N2H4 adsorbed on Ru(0001) bearing a monolayer H overlayer in fcc hollows, coverage 0.99 per nm², intact by r2SCAN+rVV10 -> Q_Bader(adsorbate), net 0.20 e, ΔΦ -0.59 eV